| crystal | case | method | remark | electromechanical coupling kt² [%] |
|---|---|---|---|---|
| wurtzite-type GaN with lutetium substituted on 16.7% of the cation sites | (0001) film, +2% biaxial strain, one Ga40Lu8N48 SQS | GGA-PBEsol | not checked against measurements | 9.0 |